First-principles data

Calculations on an O atom (neighbours Zn at 1.91 Å (which has 4 O), In at 2.11 Å (5 O), In at 2.15 Å (3 O); 3.48 Å from the defect) at an O vacancy holding one H (charge -1; as H on metal; the missing O was bonded to 2 In and 1 Ga; nearest metals Zn at 1.7 Å, In at 2.0 Å, In at 2.5 Å, Zn at 3.0 Å and Ga at 3.5 Å) in melt-quenched amorphous InGaZnO4 (quench rate 270 K/ps) with r²SCAN ΔSCF (remark: not checked against measurements; a learned potential made the glass; it may ionize in a larger cell; metals trap two of the electrons, and in HSE06 such forms are almost never as stable as charge +1; without the cell's charged background, about 0.2 eV higher per unit of positive charge) yield an O 1s chemical shift in binding energy, referenced to the average of all O sites in the defect-free film of -1.43 eV.